DFT results

- Si–N bond cleavage in water of the SiON model cluster Si(OSiH3)(NH2)2–NHSiH3 by OH⁻ accompanied by N(CH3)4⁺, extra explicit H2O: 3, etchant: 1 mol/L, preassociated, mechanism: associative: ωB97M-V/SMD//B3LYP-D4 (remark: this method missed its lab check; probably overstates the barrier, as another protonated group would leave first; ωB97M-V's Si-N barriers are far below those from measured etch rates) Gibbs energy barrier at 25 °C (largest rise from the reactants or any minimum reached first, even off the path) 56.9 kJ/mol, log10 of the Eyring rate per bond in s⁻¹ (25 °C, 1 mol/L of preassociated etchant) 2.8
- tantalum disilicide (TaSi2) (P6_222, no. 180), free-standing [0001] NW (diameter 0.65 nm), wire stoichiometry Ta5Si10, 15 atoms in the 1D unit cell, temperature 300 K, axial current flow: PBEsol on rescaled r²SCAN geometries (remark: not checked against measurements; partly reconstructed from the ideal cut) ballistic conductance 2.00 G₀, ballistic conductance per cross-sectional area 0.472 ×10¹⁵ S/m², ratio to the bulk's ballistic conductance per area 1.37, ratio to the bulk's conductivity (at the same constant relaxation time) 0.966
- W (Im-3m), free-standing 1.12 nm thick (110) film, 5 atomic layers, with 7 F atoms/nm² adsorbed in an ordered layer on the top face: RPBE on rescaled r²SCAN geometries (remark: this method missed its lab check on elements' work functions) work function (mean of the top and bottom faces) 4.83 eV
- V_O–N pair near the monoclinic HfO2(001)/amorphous SiO2 heterointerface, distance from interface 1 into the amorphous SiO2: 0.6 Å: DFT-HSE06 (remark: one site in one model; includes a wider rearrangement of the stack; not checked against measurements) binding energy (positive if bound) relative to a free N atom (Fermi level at the VBM of monoclinic HfO2) 2.82 eV
- amorphous SiO2 with 4.1 OH per nm², band of the bend of OH bonded to Si (mixed with the Si-O stretch of OH bonded to Si; motion of the slab's own bonds; the 3rd highest in wavenumber of 3 such; 2 modes per cell) at the reacting site before the step O-H* + SiH3(NiPr2) → O-SiH3* + HNiPr2, 1.5 nm² cell: r²SCAN+rVV10 (remark: one small patch, and a learned potential made the glass) share of the named motion in the band 59 %
- bulk GaSb (F-43m) in which 3.12% of the gallium sites are occupied by silicon (impurity density 5.5×10²⁰ cm⁻³), periodic doping, neutral charge state, lattice vectors held at pristine r2SCAN+rVV10 values, SOC off: TASK on r²SCAN geometries (remark: not checked against measurements; the sampled k-points may miss some valleys) Fermi level above the conduction band edge 0.506 eV
- bare Ir(111), band of the bend of IrH bonded to 9 Ir (the higher in wavenumber of 2 such; one mode per cell) at the reacting site after the step Pt(MeCp)Me3 → C9H15Pt* + H* (Pt(MeCp)Me3 dissociates at a C-H bond of the ring's methyl), 1.0 nm² cell: rev-vdW-DF2 (remark: such values missed their lab check in r2SCAN+rVV10; the product may have lower forms) harmonic wavenumber 469 cm-1
- ferroelectric Pca2_1 Hf0.5Zr0.5O2(001) film sandwiched between Ti-terminated TiN(111) electrodes under short-circuit conditions, 8 cation planes thick, ordered alloy, rock-salt TiN strained to fit the film, single domain, polarization counted from cubic fluorite, with Si in place of all the outermost cations at its top interface, polarized toward the top interface: r²SCAN+rVV10 (remark: not checked against measurements; an interface reacted) out-of-plane polarization in the film's middle as a share of the bulk's 90 %
- Br/Ge(111) at a coverage of one Br on every top-layer Ge atom, etch step (*Ge)3GeBr + H(g) → (*Ge)2GeHBr + *Ge• (H• breaking the Ge-Ge back bond), cell area 1.25 nm²: RPBE//r²SCAN+rVV10 (remark: not checked against measurements) adsorption energy before reaction (negative if bound) 0.07 eV, reaction energy (from the separated reactants to the product) -0.49 eV
- vitreous Zn2SiO4, reaction Si-O + NH3 → Si-NH2 + H-O of one molecule with one Si-O bond, at one 1.63 Å bond chosen for a low-energy saddle point, where the Si under attack has 4 O neighbours and the leaving O has 1 Si and 2 Zn, its other bonds lying at 112° and 141° to this one: r²SCAN+rVV10 (remark: barely checked against measurements; a learned potential made the glass; other bonds change too; probably about 0.2 eV too low, to judge by coupled cluster on molecules; the search is unsure in glasses with a metal; the attacked bond doesn't fully break; includes a lasting rearrangement of the glass) transition-state energy (relative to the free gas and the empty glass) 0.56 eV
- bixbyite indium oxide, Be_{In}, charge 0, spin 1/2, on the In site with 6 O at a mean 2.19 Å, about C1 symmetry, nucleus: In with 6 O at 2.14 to 2.28 Å, 2.25 Å from the atom with the most spin: DFT-HSE06 (remark: a lower, rearranged state exists; the isotropic part lacks core polarization) principal ¹¹⁵In hyperfine value (smallest in size) -67.6 MHz, principal ¹¹⁵In hyperfine value (middle in size) -69.5 MHz, principal ¹¹⁵In hyperfine value (largest in size) -74.5 MHz
- amorphous In-Ga oxide (In:Ga = 1:5), Ga atom (bonded to 4 O; 2.33 Å from the defect) at interstitial H (charge +1; as a hydroxyl; nearest metals Ga at 2.3 Å, Ga at 2.5 Å, Ga at 2.6 Å, Ga at 2.7 Å and Ga at 2.9 Å): DFT-r2SCAN (remark: such values missed their lab check; a learned potential made the glass) quadrupole coupling C_Q of ⁷¹Ga 20.5 MHz, field-gradient asymmetry η 0.27
- single Au adatom at an A step (with a square microfacet) of Ru(0001): transition-state theory on r²SCAN+rVV10 with PBEsol's prefactor (remark: this method missed its lab check on barriers; the program warned about an electronic state; the slab's magnetism may be an artefact) rate per path of hopping along the step's foot (25 °C) 210000 s⁻¹, rate per path of hopping along the step's foot (100 °C) 5.7e+06 s⁻¹, rate per path of hopping along the step's foot (250 °C) 2.4e+08 s⁻¹, rate per path of hopping along the step's foot (400 °C) 1.9e+09 s⁻¹
- amorphous-phase InGaZnO4, O vacancy with one H 2.9 Å away (charge 0; as H on metal; the missing O was bonded to 3 In and 1 Ga; the metals nearest to the vacant site are In at 1.8 Å, In at 2.2 Å, Ga at 2.2 Å, In at 3.4 Å and In at 3.6 Å): HSE06 on r²SCAN geometries (remark: not checked against measurements; a learned potential made the glass; it may ionize in a larger cell; this form is never the stable one in HSE06) standard deviation of the whole ESR pattern from In, Ga and H hyperfine splittings 254.9 mT, standard deviation of the whole ESR pattern from In, Ga and H hyperfine splittings (without the nucleus that adds most) 155.0 mT, participation ratio of the spin (as a share of a cell of about 170 atoms) 0.058
- Mg-doped m-Hf0.75Zr0.25O2 (P21/c), 3.12 cat% Mg, with 1.56% compensating O vacancies, fully relaxed Hf23Zr8MgO63 supercell, one special quasi-random structure: DFT-HSE06 mean static permittivity (at fixed strain) 17.2, lowest principal static permittivity (at fixed strain) 14.8, middle principal static permittivity (at fixed strain) 17.8, highest principal static permittivity (at fixed strain) 19.1
- non-crystalline In–Ga–Zn oxide with [In]:[Ga]:[Zn] = 3:2:1, O atom (of a hydroxyl; neighbours Zn at 2.01 Å (which has 5 O), Zn at 2.09 Å (6 O), Zn at 2.40 Å (6 O); H at 0.965 Å; 0.97 Å from the defect) at interstitial H (charge -1; as a hydroxyl; nearest metals Zn at 2.4 Å, Zn at 2.6 Å, Ga at 2.7 Å, In at 2.7 Å and In at 3.0 Å): DFT-r2SCAN (remark: such values missed their lab check; a learned potential made the glass; metals trap two of the electrons, and in HSE06 such forms are almost never as stable as charge +1; includes a lasting rearrangement of the glass) quadrupole coupling C_Q of ¹⁷O -6.44 MHz, field-gradient asymmetry η 0.29